crystal	space group	theory	heat of formation [eV per atom]
Ac2MnPdO6	P21/c	r2SCAN+U	-2.62